r2SCAN gives CsBr₂F (P6̄m2) a high-frequency dielectric constant ε_∞ (r2SCAN) of 2.90.
HSE06+D3 predicts that ordered BTe₀.₅Se₀.₅ (P3̄m1) has a formation energy per atom of 0.0 eV per atom.